{"compound": "Zn2SnO4 (zinc orthostannate)", "space_group": "Cmmm, #65", "expt.": "Zn2SnO4 (Fd-3m): electron mass 0.23 m_e", "method": "DFT (r2SCAN)", "electron band mass [m_e]": 0.21}
{"compound": "Al4AsSb3", "space_group": "P-43m, #215", "method": "r2SCAN+rVV10", "electron band mass [m_e]": 0.20}
{"compound": "I6MnNp", "space_group": "P-31m, #162", "method": "r2SCAN+U+rVV10", "electron band mass [m_e]": 8.80}
{"compound": "Br9Cr2PbRb3", "space_group": "Cm, #8", "method": "r2SCAN+U+rVV10", "electron band mass [m_e]": 0.83}
{"compound": "Ag2F4Sr", "space_group": "C2/m, #12", "method": "DFT (r2SCAN)", "electron band mass [m_e]": 0.65}
{"compound": "γ-Na2BeF4", "space_group": "Pnma", "method": "DFT (r2SCAN)", "electron band mass [m_e]": 0.64}
{"compound": "Cr3Na4NpS8", "space_group": "R-3m, #166", "method": "DFT (r2SCAN)", "electron band mass [m_e]": 1.00}
{"compound": "La3BiO4Br4", "space_group": "Pmm2", "method": "r2SCAN+rVV10", "electron band mass [m_e]": 1.20}